Task: estimate the WC result for La2YAl3O9 (#164).
Answer: mean electron effective mass 0.49 m_e

Q: What does optB88-vdW give for K3NaSe2O6 (#147)?
A: The mean electron effective mass is 1.36 m_e.